Cd4S3Se3Zn2 (P3m1), neutral interstitial selenium (Se_i), 36-atom supercell, referenced to the pure elements by WC (remark: doubtful: it includes the strain energy of another functional's geometry) -> energy of formation 1.0 eV
iron palladium (FePd) (R-3m), (10-10) face, film 3.9 angstroms in thickness by PBEsol -> calculated energy gap 0.0 eV
C3HfTa2 (P-3m1), neutral vacancy on the hafnium sublattice (V_Hf), supercell size: 24 atoms by LDA -> average DOS within approximately ±0.4 eV of the Fermi level 0.266 states/eV per atom
Mo2SSe7Ta2 (P3m1), neutral vacancy on the tantalum sublattice (V_Ta) (next to 3 S and 3 Se), 36-atom supercell, referenced to the pure elements by MACE-MPA-0 (machine-learned potential) (remark: doubtful: it includes the strain energy of another functional's geometry) -> energy of formation 3.8 eV